Computed values

formula & symmetry & system & method & remark & substitution energy [eV] \\
\hline
YMnPt6 & P4/mmm & Ag substituting for Pt (next to 4 Mn and 8 Pt), 1 in 24 & r2SCAN+rVV10 & doubtful: it includes the strain energy of another functional's geometry & 0.65 \\
vanadyl molybdate & No. 85 & Ge$_{O}$ (2-fold site), 1 in every 20 substituted & HSE06 & doubtful: the cell isn't fully relaxed & 4.27 \\
Ba$_2$Ru$_7$O$_{18}$ & No. 2 & Co$_{Ru}$ (site 3 of 4), 1 in every 7 substituted & PBEsol & doubtful & 0.59 \\
Zr$_4$RuN$_2$ & No. 63 & Hf$_{Zr}$ (next to 2 N and 2 Ru), 1 in every 16 substituted & r2SCAN & - & -0.01 \\
Zn$_2$OSe & No. 122 & S$_{Se}$, 1 in every 8 substituted & HSE06 & doubtful: it includes the strain energy of another functional's geometry & -0.24 \\
2H-chromium disulfide & No. 194 & Bi$_{Cr}$, 1 in every 8 substituted & MACE-MPA-0 (machine-learned potential) & doubtful: it includes the strain energy of another functional's geometry & 4.07 \\
rhombohedral barium bismuthate & - & Mn$_{Bi}$ (site 2 of 2), 1 in every 6 substituted & HSE06 & doubtful: it includes the strain energy of another functional's geometry & -1.33 \\
MnAgIn$_2$Te$_4$ & No. 121 & Mo$_{Mn}$, 1 in every 4 substituted & r2SCAN & - & 2.61 \\